First-principles data

* zinc-blende GaAs [F-43m], vacancy of As next to a vacancy of Ga, charge +1, spin 1/2, about Cs symmetry, nucleus: Ga with 4 As at 2.44 to 2.48 Å, 2.45 Å from the atom with the most spin, mean of 2 alike: PBEsol on HSE06 geometries (remark: sensitive to the k-mesh; the isotropic part lacks core polarization) A_iso(⁶⁹Ga) -4.01 MHz, dipolar hyperfine coupling T(⁶⁹Ga) (A∥ = A_iso + 2T) 5.50 MHz
* wurtzite gallium nitride [#186], nearest-neighbor v_N–P_N pair, charge 0, spin 1/2, about Cs symmetry, nucleus: Ga with 3 N at 1.94 to 1.99 Å, with the most spin, mean of 2 alike: r²SCAN on HSE06 geometries (remark: the isotropic part lacks core polarization; in a test radical the isotropic part was over 25% off the all-electron value) A_iso(⁶⁹Ga) 768 MHz, dipolar hyperfine coupling T(⁶⁹Ga) (A∥ = A_iso + 2T) 36.3 MHz
* InGaZnO4 [P2/m], interstitial Ga, Ga and Zn ordered in rows, charge +2, spin 1/2, about Cs symmetry, nucleus: Ga with 5 O at 1.86 to 2.03 Å, 4.85 Å from the atom with the most spin: HSE (remark: this charge is never the stable one; the isotropic part lacks core polarization) A_iso(⁶⁹Ga) 44.6 MHz, dipolar hyperfine coupling T(⁶⁹Ga) (A∥ = A_iso + 2T) 1.06 MHz
* β-Ga2O3 [C2/m], Al on Ga's site next to interstitial O, charge -1, spin 1/2, on the Ga site with 6 O at a mean 2.00 Å, about C1 symmetry, nucleus: Ga with 5 O at 1.86 to 1.99 Å, 1.99 Å from the atom with the most spin: PBEsol on HSE06 geometries (remark: this charge is never the stable one; the isotropic part lacks core polarization) A_iso(⁶⁹Ga) -66.8 MHz, dipolar hyperfine coupling T(⁶⁹Ga) (A∥ = A_iso + 2T) -0.70 MHz